{"compound": "zinc-blende boron phosphide", "space_group": "F4̄3m", "system": "La substitutional on B", "method": "HSE06", "remark": "not converged with the cell's size; unreliable, as a larger cell changes the relaxation energy greatly", "Franck-Condon shift dFC for capture of an electron by a center of charge +1 [eV]": 0.13}
{"compound": "Ta₂AlC (tantalum aluminum carbide)", "space_group": "P6₃/mmc", "system": "Ge interstitial", "method": "optB86b-vdW on r²SCAN geometries", "remark": "not checked against measurements", "solution energy of Ge relative to bulk Ge [eV]": 2.26}
{"compound": "clean monoclinic ZrO₂(001) slab", "system": "C atom (in C3H9Si; bonded to 3 H and Si; one of 3 alike) of reacted SiMe3Cl (split into C3H9Si (on O) and Cl (on Zr)), surface coverage 0.93 nm⁻²", "method": "HSE06 ΔSCF on r²SCAN+rVV10 geometries", "remark": "its lab check passed, but had no case like this; the surface is metastable, as it has a lower form; other products may be lower", "C 1s binding energy (referenced to the vacuum level of the adsorbate-free surface, calibrated to one measured line) [eV]": 289.27}
{"compound": "initially bare tetragonal SrTiO3(001), TiO2-ended, after replacing 14.9 O per nm² by S", "system": "cell area 1.21 nm²", "method": "r²SCAN+rVV10", "remark": "a rebuilt layer, which a real surface needn't reach", "nbb,broken per simulation cell": 18}
{"compound": "silicon grain-boundary diffusion along the CSL Σ5 (310)[001] symmetric tilt boundary in face-centred cubic iridium", "method": "RPBE", "remark": "the same calculation in r2SCAN missed its lab check", "ΔE_seg (reference: most stable solute site in bulk Ir, negative = segregation favored) [eV]": -0.89}
{"compound": "bare ruthenium (0001) substrate", "system": "band of the W-C stretch of C bonded to O, two Ru and W (mixed with the W-C stretch of C bonded to O and W; one mode per cell) at the reacting site after the step W(CO)5* → W(CO)4* + CO* (earlier: W(CO)6 dissociates at its bond to CO), simulation cell of 1.0 nm²", "method": "r²SCAN+rVV10", "remark": "such values missed their lab check in r2SCAN+rVV10; the product may have lower forms", "ν̃_harm [cm-1]": 449}
{"compound": "clean Ge(111)-(2×2) adatom reconstruction", "system": "reaction InCl3(g) → InCl2* + Cl* (dissociative adsorption; InCl2 goes to the Ge rest atom and Cl to the Ge adatom) at an adatom and the nearest rest atom (bare Ge and bare Ge), surface supercell of 1.66 nm²", "method": "transition-state theory on RPBE//r²SCAN+rVV10", "remark": "r2SCAN+rVV10 missed its lab check on barriers; the saddle may be that of another motion", "log10 of the rate constant in s⁻¹ from the adsorbed state at 300 °C": 11.1, "log10 of the rate constant in s⁻¹ from the adsorbed state at 400 °C": 11.2, "log10 of the rate constant in s⁻¹ from the adsorbed state at 500 °C": 11.4}
{"compound": "ScAl intermetallic", "space_group": "Pm3̄m", "system": "vanadium substitutional on Sc", "method": "PBEsol on r²SCAN geometries", "remark": "not checked against measurements", "solution energy of V relative to bulk V and bulk Sc [eV]": 1.54}
{"compound": "V_O in a-Ga-Sn-Zn-O (Ga:Sn:Zn = 1:2:4)", "system": "averaged over 4 O sites, each coordinated by 1 Ga, 1 Sn and 2 Zn", "method": "HSE06", "remark": "a learned potential made the glass; not checked against measurements", "lowest single-hop vacancy migration barrier, charge +2 [eV]": 0.79}
{"compound": "Ga₃AlP₄ (gallium aluminum phosphide)", "space_group": "P4̄3m", "system": "Mn substitutional on Ga, alloy with an ordered atomic arrangement", "method": "HSE06", "remark": "a charge may not be stable; this method missed its lab check", "most positive stable charge [e]": 1}
{"compound": "β-silicon nitride", "space_group": "P6₃/m", "system": "Si–Al complex (Si_N–Al_Si), lowest-energy configuration for each charge state", "method": "HSE06", "remark": "not checked against measurements", "change in charged-state formation energy at EF = VBM, q = +2, hydrostatic ΔV/V = -1.5% [meV]": 220, "change in charged-state formation energy at EF = VBM, q = +2, hydrostatic ΔV/V = +1.5% [meV]": -234, "E_form(ε_biax = -2%) − E_form(ε_biax = 0), (001) plane, q = +2, EF = EV [meV]": 670, "E_form(ε_biax = +2%) − E_form(ε_biax = 0), (001) plane, q = +2, EF = EV [meV]": -806, "E_form(ε = -1%) − E_form(ε = 0), uniaxial σ ∥ [100], q = +2, EF = EV, lowest-energy orientation [meV]": -92, "E_form(ε = +1%) − E_form(ε = 0), uniaxial σ ∥ [100], q = +2, EF = EV, lowest-energy orientation [meV]": -248}
{"compound": "OH-terminated AlN(0001) with H₂O replacing OH on one in four of the top Al atoms", "system": "intact adsorbed H2O, surface coverage 1.00 nm⁻²", "method": "r²SCAN on r²SCAN+rVV10 geometries", "remark": "the slab has an unscreened polarization field; the surface is metastable, as it has a lower form", "ΔE_vac (adsorbate-covered minus adsorbate-free surface) [eV]": 0.17}
{"compound": "Ru(Me-amd)2(CO)2 adsorbed on Al-terminated RuAl(100) precovered with 14.9 Al per nm²", "system": "1.61 nm² cell, Me-amd: N,N'-dimethylacetamidinate", "method": "optB88-vdW//rev-vdW-DF2", "remark": "the same calculation in rev-vdW-DF2 missed its lab check on clean surfaces; the surface itself rearranges; the layer is metastable", "E_ads (negative if bound) [eV]": -2.53}
{"compound": "SrF2(111)", "system": "reaction Sr* + 2 F* + 2 CH3OH(g) → Sr vacancy + Sr(OCH3)2(g) + 2 HF(g) at a top Sr atom (originally bonded to 7 F), 1.29 nm² cell", "method": "rev-vdW-DF2//r²SCAN+rVV10", "remark": "r2SCAN+rVV10 missed its lab check on which materials etch", "overall reaction energy, normalised to the number of atoms removed [eV]": 7.60}
{"compound": "CaF2", "space_group": "Fm-3m", "system": "Zn migration by the interstitial mechanism, path: the lowest for long-range travel, charge 0", "method": "r2SCAN", "remark": "an unconfirmed saddle; not checked against measurements", "activation energy for migration under hydrostatic strain, volume change -1.5% [eV]": 1.087, "activation energy for migration under hydrostatic strain, volume change +1.5% [eV]": 1.068, "migration energy at -2% biaxial strain in the (001) plane for the most favorable orientation [eV]": 1.020, "Em under [110] uniaxial stress at -1% strain (most favourable orientation) [eV]": 1.040}
{"compound": "bare Si0.5Ge0.5(100), with buckled dimers (p(2×2))", "system": "one impact of a neutral 25 eV Ar atom, incident along the normal, aimed at a point 0.1 Å from the middle of the widest gap between the top atoms, on a line that passes 0.51 Å from Ge 2.9 Å below the top and 1.52 Å from Ge 4.3 Å below the top, slab at 0 K", "method": "RPBE on r²SCAN geometries", "remark": "not checked against measurements; one trajectory, not a mean; too near zero to tell its sign", "residual energy change ΔE (relaxed slab and departed species at rest minus unperturbed slab and free projectile) [eV]": 0.10}
{"compound": "aluminum fluoride (AlF₃)", "system": "lattice F atom given an initial recoil energy, α-AlF₃, recoil atom with 2 Al neighbours, 176 atoms, 0 K, launched along [0.76 0.24 -1 0.91] at 28° to the nearest bonded neighbour, passing 0.7 Å from the F atom 5.0 Å along the track, one 46.9 eV trajectory", "method": "r²SCAN molecular dynamics", "elapsed time t at peak PE [fs]": 65.3, "distance between the recoiling atom and its original site at the time of maximum PE [angstrom]": 3.37, "shortest Al-Al interatomic distance in the supercell during the trajectory [angstrom]": 2.77, "closest approach between any aluminum atom and any fluorine atom in the cell [angstrom]": 1.15, "shortest F-F interatomic distance in the supercell during the trajectory [angstrom]": 1.25}
{"compound": "aqueous complexation of [Zr(OH)₂(H₂O)₆]²⁺ by C₆H₅NO₂ yielding [Zr(C₆H₄NO₂)(OH)(H₂O)₅]²⁺ + 2 H₂O", "system": "ligand, in any protonation state: picolinate", "method": "ωB97M-V/SMD//B3LYP-D4 with 12 explicit outer waters", "remark": "not checked against measurements, and ωB97M-V/SMD's mean absolute error on binding constants is 2.5 log units", "log Keq at 25 °C": 4.3, "ΔG° of reaction at 25 °C [kJ/mol]": -24.6}
{"compound": "low-cristobalite SiO₂(101) carrying 4.9 single (Q³) SiOH groups per 100 Å²", "system": "reaction O-H* + GeCl4 + NMe3 → O-GeCl3* + NMe3·HCl (first ligand exchange), simulation cell of area 1.63 nm²", "method": "r²SCAN+rVV10", "change in zero-point energy from the adsorbed initial state to the transition state [eV]": 0.03, "ΔZPE‡ relative to the separated reactants [eV]": 0.01, "zero-point correction to the co-adsorption energy of both molecules before reaction [eV]": -0.02, "change in zero-point energy from isolated reactants to isolated products [eV]": -0.02}
{"compound": "amorphous In-Ga oxide (In:Ga = 2:1)", "system": "Ga atom (bonded to 4 O; to 5 O without the defect; 2.71 Å from the defect) at an O vacancy (charge 0; the missing O was bonded to 1 In and 2 Ga; nearest metals In at 1.8 Å, Ga at 1.8 Å, Ga at 2.7 Å, Ga at 3.0 Å and In at 3.6 Å)", "method": "HSE06 on r²SCAN geometries", "remark": "such values missed their lab check; a learned potential made the glass; the structure isn't a minimum in HSE06; it may ionize in a larger cell", "quadrupole interaction constant C_Q of the ⁷¹Ga nucleus [MHz]": -32.0}
{"compound": "a-La₂O₃/a-SiO₂ interface with a nearby oxygen vacancy", "system": "in a-La₂O₃ 2.9 Å from interface 2, at a site bound to 4 La, Fermi energy at the a-La₂O₃ valence-band edge, against the isolated O₂ molecule", "method": "HISS", "remark": "one site in one model; includes a wider rearrangement of the stack; not converged with the cell's size; a lower structure may be missing; not checked against measurements", "defect formation energy E_f for q = +2 [eV]": -2.78}
{"compound": "non-crystalline In–Ga–Zn oxide with [In]:[Ga]:[Zn] = 2:1:1", "system": "Zn atom (bonded to 4 O; 3.38 Å from the defect) at an O vacancy (charge 0; the missing O was bonded to 1 In and 2 Ga; nearest metals In at 1.6 Å, Ga at 1.7 Å, Ga at 2.2 Å, Zn at 3.4 Å and Zn at 3.5 Å)", "method": "r2SCAN", "remark": "not checked against measurements; a learned potential made the glass; with the core hole its sign may differ", "initial-state chemical shift of the Zn 1s binding energy from its mean in the defect-free film [eV]": 0.36, "Zn 1s binding energy shift in the initial-state approximation, relative to the same atom without the defect [eV]": 0.19}
{"compound": "HZO (HfZrO₄)", "space_group": "Pc", "system": "La substitutional on Zr, spin magnetic moments of 1 and 0 μB in charge states 0 and -1, respectively", "method": "DD-r²SCAN", "remark": "the same atoms are lower as another defect", "E(0/-) - E_VBM [eV]": 1.11, "E_CBM - E(0/-) [eV]": 5.22}
{"compound": "alpha-alumina", "space_group": "R3̄c", "system": "Te substitutional on O, spin magnetic moments of 1 and 0 μB in charge states -1 and -2, respectively", "method": "HSE06", "remark": "one charge is never the lowest (negative U); such barriers missed their lab check, and real ones can be far lower", "classical e⁻ capture barrier (CCD curve crossing, q_initial = -1) [eV]": 0.23}